Simulation summary

orthorhombic WIr2Zn2 (Cmmm, #65) by r2SCAN meta-GGA -> Drude plasma frequency 6.05 eV, rms band velocity at the Fermi level 7.34 ×10⁵ m/s, bulk resistivity × electron mean free path 10.3 ×10⁻¹⁶ Ω m², minimum plasma frequency 5.13 eV, largest principal plasma frequency 6.50 eV, electrical resistivity times electron mean free path (ρ·λ) for transport along the best axis 8.77 ×10⁻¹⁶ Ω m²
monoclinic Y11Ni4Ge6 (C2/m, #12) by r2SCAN meta-GGA -> Drude plasma frequency 1.54 eV, rms band velocity at the Fermi level 1.87 ×10⁵ m/s, bulk resistivity × electron mean free path 42.0 ×10⁻¹⁶ Ω m², minimum plasma frequency 1.07 eV, largest principal plasma frequency 2.14 eV, electrical resistivity times electron mean free path (ρ·λ) for transport along the best axis 22.7 ×10⁻¹⁶ Ω m²
BaPt2Ge2 (C2/c) by r2SCAN meta-GGA -> Drude plasma frequency 2.82 eV, rms band velocity at the Fermi level 4.63 ×10⁵ m/s, bulk resistivity × electron mean free path 30.0 ×10⁻¹⁶ Ω m², minimum plasma frequency 2.46 eV, largest principal plasma frequency 3.04 eV, electrical resistivity times electron mean free path (ρ·λ) for transport along the best axis 26.6 ×10⁻¹⁶ Ω m²
tetragonal WMnRh2 (I4/mmm, #139) by r2SCAN meta-GGA -> Drude plasma frequency 3.08 eV, rms band velocity at the Fermi level 3.23 ×10⁵ m/s, bulk resistivity × electron mean free path 19.4 ×10⁻¹⁶ Ω m², minimum plasma frequency 2.53 eV, largest principal plasma frequency 3.33 eV, electrical resistivity times electron mean free path (ρ·λ) for transport along the best axis 16.8 ×10⁻¹⁶ Ω m²
CaNb3Se6 (P63/mcm) by r2SCAN meta-GGA -> Drude plasma frequency 1.99 eV, rms band velocity at the Fermi level 2.96 ×10⁵ m/s, bulk resistivity × electron mean free path 37.1 ×10⁻¹⁶ Ω m², minimum plasma frequency 1.10 eV, largest principal plasma frequency 2.31 eV, electrical resistivity times electron mean free path (ρ·λ) for transport along the best axis 27.5 ×10⁻¹⁶ Ω m²
orthorhombic Ba2CuGa3 (Pmm2, #25) by r2SCAN meta-GGA -> Drude plasma frequency 3.29 eV, rms band velocity at the Fermi level 4.81 ×10⁵ m/s, bulk resistivity × electron mean free path 25.6 ×10⁻¹⁶ Ω m², minimum plasma frequency 1.69 eV, largest principal plasma frequency 3.91 eV, electrical resistivity times electron mean free path (ρ·λ) for transport along the best axis 19.9 ×10⁻¹⁶ Ω m²
inverse perovskite La3InN by r²SCAN+rVV10 -> Drude plasma frequency 3.17 eV, rms band velocity at the Fermi level 4.80 ×10⁵ m/s, bulk resistivity × electron mean free path 24.0 ×10⁻¹⁶ Ω m²
monoclinic V2Cu (P2_1/m, #11) by r2SCAN meta-GGA -> Drude plasma frequency 3.03 eV, rms band velocity at the Fermi level 2.66 ×10⁵ m/s, bulk resistivity × electron mean free path 15.2 ×10⁻¹⁶ Ω m², minimum plasma frequency 2.31 eV, largest principal plasma frequency 3.56 eV, electrical resistivity times electron mean free path (ρ·λ) for transport along the best axis 11.0 ×10⁻¹⁶ Ω m²
tetragonal Ga14AlSn (P4/mmm, #123) by r2SCAN meta-GGA -> Drude plasma frequency 10.44 eV, rms band velocity at the Fermi level 14.4 ×10⁵ m/s, bulk resistivity × electron mean free path 6.89 ×10⁻¹⁶ Ω m², minimum plasma frequency 10.20 eV, largest principal plasma frequency 10.92 eV, electrical resistivity times electron mean free path (ρ·λ) for transport along the best axis 6.36 ×10⁻¹⁶ Ω m²
Mg6PtAu12 (R-3) by r2SCAN meta-GGA -> Drude plasma frequency 4.92 eV, rms band velocity at the Fermi level 7.84 ×10⁵ m/s, bulk resistivity × electron mean free path 16.7 ×10⁻¹⁶ Ω m², minimum plasma frequency 4.55 eV, largest principal plasma frequency 5.59 eV, electrical resistivity times electron mean free path (ρ·λ) for transport along the best axis 13.0 ×10⁻¹⁶ Ω m²
monoclinic Sc4FeAl (C2/c, #15) by r2SCAN meta-GGA -> Drude plasma frequency 1.50 eV, rms band velocity at the Fermi level 1.41 ×10⁵ m/s, bulk resistivity × electron mean free path 34.1 ×10⁻¹⁶ Ω m², minimum plasma frequency 1.01 eV, largest principal plasma frequency 1.91 eV, electrical resistivity times electron mean free path (ρ·λ) for transport along the best axis 21.5 ×10⁻¹⁶ Ω m²
orthorhombic Pr3Mn4Sn4 (Immm, #71) by r2SCAN meta-GGA -> Drude plasma frequency 1.73 eV, rms band velocity at the Fermi level 2.27 ×10⁵ m/s, bulk resistivity × electron mean free path 40.7 ×10⁻¹⁶ Ω m², minimum plasma frequency 1.62 eV, largest principal plasma frequency 1.82 eV, electrical resistivity times electron mean free path (ρ·λ) for transport along the best axis 37.2 ×10⁻¹⁶ Ω m²
W5NiIr4 (P4/mmm) by r2SCAN meta-GGA -> Drude plasma frequency 6.11 eV, rms band velocity at the Fermi level 6.25 ×10⁵ m/s, bulk resistivity × electron mean free path 9.26 ×10⁻¹⁶ Ω m², minimum plasma frequency 4.20 eV, largest principal plasma frequency 6.86 eV, electrical resistivity times electron mean free path (ρ·λ) for transport along the best axis 7.37 ×10⁻¹⁶ Ω m²
rhombohedral HgSn4Se8 (R-3m, #166) by r²SCAN+rVV10 -> Drude plasma frequency 3.42 eV, rms band velocity at the Fermi level 7.01 ×10⁵ m/s, bulk resistivity × electron mean free path 31.5 ×10⁻¹⁶ Ω m², minimum plasma frequency 2.78 eV, largest principal plasma frequency 3.70 eV, electrical resistivity times electron mean free path (ρ·λ) for transport along the best axis 27.0 ×10⁻¹⁶ Ω m²
tetragonal PdPt2Cu9 (P4/mmm, #123) by r2SCAN meta-GGA -> Drude plasma frequency 6.47 eV, rms band velocity at the Fermi level 7.12 ×10⁵ m/s, bulk resistivity × electron mean free path 9.33 ×10⁻¹⁶ Ω m², minimum plasma frequency 6.41 eV, largest principal plasma frequency 6.50 eV, electrical resistivity times electron mean free path (ρ·λ) for transport along the best axis 9.28 ×10⁻¹⁶ Ω m²
monoclinic Ag5AsSe6 (C2/m, #12) by r2SCAN meta-GGA -> Drude plasma frequency 3.38 eV, rms band velocity at the Fermi level 4.21 ×10⁵ m/s, bulk resistivity × electron mean free path 19.3 ×10⁻¹⁶ Ω m², minimum plasma frequency 3.13 eV, largest principal plasma frequency 3.55 eV, electrical resistivity times electron mean free path (ρ·λ) for transport along the best axis 17.8 ×10⁻¹⁶ Ω m²